| compound | space group | system | theory | smallest germanium–germanium separation at maximum stress between atoms that were neighbours at zero strain [Å] | max. Ge-Ge interatomic distance at max. stress (zero-strain neighbor list) [Å] | shortest interatomic distance d(Ge–Pb) at the highest stress for pairs that were neighbours before straining [Å] | length of the longest original Ge–Pb bond at the stress maximum [Å] |
|---|---|---|---|---|---|---|---|
| Ge | No. 227 | periodically ordered alloy containing 1 Pb_Ge per 16 Ge lattice sites, electrically neutral F-43m cell of Ge15Pb, tensile test along [111], fully relaxed apart from the imposed strain | r²SCAN | 2.48 | 2.96 | 2.73 | 2.90 |